DFT results

We ran PBEsol on AgAlSTe (space group I2_12_12_1) and found that its hole mass (harmonic mean over directions) is 0.475 m_e.
We ran PBEsol on In3Y4BN8 (space group P3m1) (remark: doubtful: the gap is so narrow that the bands may be inverted) and found that its hole mass (harmonic mean over directions) is 4.201 m_e.
We ran r2SCAN+D3(BJ) on BaIn2O4 (space group R-3m) ([1-100]–[11-20] shear strain: +5.4%) (remark: doubtful) and found that its hole mass (harmonic mean over directions) is 2.574 m_e.
We ran LDA on GeSi13 (space group Cm) (at p = 0.5 GPa) and found that its hole mass (harmonic mean over directions) is 0.217 m_e.